Task: estimate the PBEsol result for a neutral O vacancy (site 6 of 6) in RbAuI$_4$O$_{12}$ in P1, triclinic (36-atom cell, from the pure elements) (remark: doubtful: it relaxed to a cell whose proportions differ from the given one's by over 8%).
Answer: formation enthalpy 1.27 eV

Q: What does LDA give for ZrAu$_2$Al$_2$ in P4/nmm, tetragonal (remark: doubtful: it includes the strain energy of another functional's geometry)?
A: The E$_{form}$ is -0.56 eV/atom.